First-principles data

Q: What does HSE06 give for a lead substitutional on aluminum (next to 8 Al, 2 Mo and 2 Nb) in orthorhombic TaNbMoAl9 in Fmm2, #42 (1 of 27 replaced)?
A: The density of states within about 0.4 eV of the Fermi level is 0.232 states/eV per atom.

Task: estimate the r2SCAN result for Pb substituting for Bi (3-fold site) in Bi4As3 in R-3m (1 in 16).
Answer: density of states within about 0.4 eV of the Fermi level 0.486 states/eV per atom

Q: What does r²SCAN+rVV10 give for cubic CrRh3 in Pm-3m, #221?
A: The density of states within about 0.4 eV of the Fermi level is 1.027 states/eV per atom, the spin polarisation near the Fermi level is 24.74 % and the largest spin moment on one atom is 2.907 μB.

Q: What does PBEsol give for a hafnium substitutional on zirconium in cubic Sr2ZrAlO6 in Fm-3m, #225 (1 of 4 replaced)?
A: The density of states within about 0.4 eV of the Fermi level is 0.495 states/eV per atom.

Q: What does r2SCAN give for a zirconium substitutional on cobalt in tetragonal cobalt distannide in I4/mcm, #140 (1 of 8 replaced)?
A: The density of states within about 0.4 eV of the Fermi level is 0.561 states/eV per atom.

Task: estimate the r2SCAN result for a neutral titanium vacancy defect (6-fold site) in monoclinic Ti10VSb5 in C2, #5 (supercell of 32 atoms).
Answer: density of states within about 0.4 eV of the Fermi level 0.908 states/eV per atom

Q: What does r2SCAN give for Hf2ScRh2In3 in Ama2?
A: The density of states within about 0.4 eV of the Fermi level is 0.501 states/eV per atom.

Q: What does PBEsol give for a bismuth substitutional on tin (site 1 of 5) in monoclinic Sn5Ge11 in Cm, #8 (1 of 15 replaced) (remark: doubtful)?
A: The density of states within about 0.4 eV of the Fermi level is 0.178 states/eV per atom.

Q: What does BEEF-vdW give for a neutral nickel vacancy defect (site 1 of 4) in orthorhombic MnPt2Ni5 in Pmmm, #47 (supercell of 32 atoms)?
A: The density of states within about 0.4 eV of the Fermi level is 1.317 states/eV per atom, the spin polarisation near the Fermi level is -29.97 %, the net spin moment of the cell is 27.34 μB and the largest spin moment on one atom is 3.362 μB.

Task: estimate the SOGGA result for a neutral sulfur vacancy defect (site 2 of 5) in monoclinic TaW3S5Se3 in Pm, #6 (supercell of 24 atoms).
Answer: density of states within about 0.4 eV of the Fermi level 0.298 states/eV per atom

Task: estimate the r2SCAN result for neutral zirconium on the aluminum site in tetragonal ZrTa2Al4 in I4/mmm, #139 (supercell of 28 atoms).
Answer: density of states within about 0.4 eV of the Fermi level 0.480 states/eV per atom

Q: What does HSE06 give for a barium substitutional on lanthanum (13-fold site) in tetragonal Mg3La4Y in P4/mmm, #123 (1 of 16 replaced)?
A: The density of states within about 0.4 eV of the Fermi level is 0.971 states/eV per atom.

Q: What does r2SCAN give for Y2TeSe in P4mm?
A: The density of states within about 0.4 eV of the Fermi level is 0.484 states/eV per atom.

Q: What does optPBE-vdW give for tetragonal Nb14ZnSn in P4/mmm, #123?
A: The density of states within about 0.4 eV of the Fermi level is 1.071 states/eV per atom.

Task: estimate the HSE06 result for an antimony substitutional on phosphorus (6-fold site) in monoclinic tungsten diphosphide (1 of 24 replaced).
Answer: density of states within about 0.4 eV of the Fermi level 0.215 states/eV per atom

Q: What does HSE06 give for a neutral Mg vacancy (next to 2 Mg and 6 Zn) in Mg4Zn3 in R-3 (28-atom cell)?
A: The density of states within about 0.4 eV of the Fermi level is 0.278 states/eV per atom.

Q: What does LDA give for 1T-titanium(IV) telluride?
A: The density of states within about 0.4 eV of the Fermi level is 0.564 states/eV per atom.

Task: estimate the HSE12s result for Au2Ag7 in P-31m (remark: doubtful).
Answer: density of states within about 0.4 eV of the Fermi level 0.262 states/eV per atom

Q: What does r2SCAN give for a neutral In vacancy in Ti3InN2 in P63/mmc (48-atom cell)?
A: The density of states within about 0.4 eV of the Fermi level is 0.549 states/eV per atom.

Task: estimate the v2-sregTM result for a zinc substitutional on nickel in tetragonal Ni4Si in I4/m, #87 (6.25% Zn doping).
Answer: density of states within about 0.4 eV of the Fermi level 0.987 states/eV per atom

Q: What does EV93 give for a neutral In-on-Mg antisite in MgRh4In3 in I4/mmm (32-atom cell)?
A: The density of states within about 0.4 eV of the Fermi level is 0.306 states/eV per atom.

Task: estimate the PBEsol result for neutral platinum on the germanium site in hexagonal YPt2Ge in P63/mmc, #194 (supercell of 32 atoms).
Answer: density of states within about 0.4 eV of the Fermi level 0.449 states/eV per atom

Task: estimate the PBEsol result for monoclinic AgCu4 in C2/m, #12.
Answer: density of states within about 0.4 eV of the Fermi level 0.283 states/eV per atom

Q: What does LDA give for tetragonal Ni3AgAl2 in P4/mmm, #123?
A: The density of states within about 0.4 eV of the Fermi level is 0.456 states/eV per atom.